DFT results

| crystal | symmetry | system | measured | method | remark | result |
|---|---|---|---|---|---|---|
| cubic InPO₄ | F4̄3m | - | - | SevenNet-0 (machine-learned potential) | without LO-TO splitting | ω_max(Γ) 1076 cm^-1 |
| In5AlP4As2 | P3m1 | - | - | GGA-PBEsol | - | enthalpy of formation -0.23 eV atom⁻¹ |
| rhombohedral BiAl₂NaO₆ | R3 | - | - | r²SCAN | doubtful | ε(0) 11.7 |
| orthorhombic Ti₃TaSi₈ | C222 | - | - | SCAN+rVV10 | - | electronic DOS in a window of about ±0.4 eV centered on the Fermi energy 0.262 states/eV per atom; excess enthalpy over a mechanical mixture of Fddd TiSi₂ and Fddd TaSi₂ -17.41 meV/atom |
| cubic Pt₆SnZr | Fm3̄m | - | - | LDA | - | electronic DOS in a window of about ±0.4 eV centered on the Fermi energy 0.271 states/eV per atom; excess enthalpy over a mechanical mixture of Pm3̄m ZrPt₃ and Pm3̄m SnPt₃ 32.67 meV/atom |
| tetragonal Zn₂SiO₄ | I4̄2m | external pressure of 3 GPa | Zn2SiO4 (willemite, R-3) at ambient pressure: band gap 5.4 eV | HSE06 | - | calculated minimum vertical band gap 5.256 eV |
| tetragonal InScY₂N₄ | I4/mmm | - | - | GGA-PBEsol | - | enthalpy of formation -1.37 eV atom⁻¹ |
| orthorhombic CoMn₃ | Pmmm | - | - | SevenNet-0 (machine-learned potential) | - | lowest Γ-point phonon frequency excluding acoustic modes (imaginary reported as negative) 94.79 cm^-1 |
| trigonal TiZrHfS₆ | P3m1 | -1.5% [112̄0] uniaxial strain | - | rVV10 | - | cell parameter a 3.609 Å; c-axis length 17.42 Å; ρ 4.349 g/cc; average nearest-neighbor distance 2.528 Å; shortest Ti–X distance (X in the first shell) 2.474 Å; longest center-to-vertex distance in the Ti coordination polyhedron 2.493 Å |
| SrAgGa3 | I4mm | - | - | GGA-PBEsol | - | enthalpy of formation -0.41 eV atom⁻¹ |
| Rb2NaInF6 | I4/m | - | - | LDA | - | electron band mass 0.54 m_0 |
| tetragonal CdNi₂Sc₃ | P4/mmm | - | - | HSE06 | - | c33 128.5 GPa; c44 51.33 GPa; Poisson's ratio from the Hill-averaged bulk and shear moduli 0.287; polycrystalline longitudinal sound velocity 5.101 km s⁻¹; aggregate shear-wave velocity VS 2.786 km s⁻¹; θD^el 353.9 K |
| rhombohedral Pb₅SSe₂Te₂ | R3m | - | - | HSE06 | - | calculated minimum vertical band gap 0.883 eV; harmonic mean of the directional hole effective masses 0.151 m_0 |
| GeSSe | P21/c | - | - | r2SCAN+D3(BJ) | - | electron band mass 0.69 m_0 |
| monoclinic CoAgS₂ | C2/m | - | - | optB88-vdW | - | enthalpy of formation -0.52 eV atom⁻¹ |
| Cs4ZnSb2 | R-3m | - | - | AK13 | - | calculated minimum vertical band gap 2.860 eV |
| tetragonal YLa₂Mg | P4mm | - | - | r²SCAN | - | electronic DOS in a window of about ±0.2 eV centered on the Fermi energy 1.269 states/eV per atom; mean Fermi velocity ⟨vF⟩ 2.757 10⁵ m/s; ħω_p (directional average) 3.329 eV; intraband plasma frequency ωp (E ∥ ab) 3.398 eV; Drude ħω_p (c-axis component) 3.185 eV; direction-averaged ρλ 15.46 10⁻¹⁶ Ω m² |
| trigonal ZnHg₂Be₃S₆ | P3m1 | biaxially strained by -2.4% in the (0001) plane | - | GGA-PBEsol | - | E(ε) − E(0) 8.980 meV/atom; ⟨σ∥⟩ (tension positive) -3.396 GPa |
| cubic AuSc₃ | Pm3̄n | - | - | OFR2 | doubtful: it includes the strain energy of another functional's geometry | enthalpy of formation -0.34 eV atom⁻¹ |
| monoclinic Pb₃O₄ | P2₁/c | using the Sn₃O₄ cell parameters | unstrained Pb3O4 (red lead, P42/mbc): band gap 2.14 eV | vdW-DF3-opt1 | - | calculated band gap 2.01 eV |
| SnGe12Si3 | P3m1 | - | - | r²SCAN | - | enthalpy of formation 0.04 eV atom⁻¹ |
| monoclinic AuSrBa | P2/m | - | - | HSE06 | - | electronic DOS in a window of about ±0.4 eV centered on the Fermi energy 0.748 states/eV per atom; highest phonon frequency at q = 0 for the cell used in the calculation 101.7 cm^-1 |
| cubic GaLiAg₂F₆ | Fm3̄m | using the K₂LiGaF₆ cell parameters | - | r²SCAN | - | average nearest-neighbor distance 2.099 Å; average distance from the Ag site to its 12 nearest neighbors 2.803 Å |
| tetragonal InScLu₂N₄ | P4/mmm | - | - | GGA-PBEsol | - | K0 187 GPa |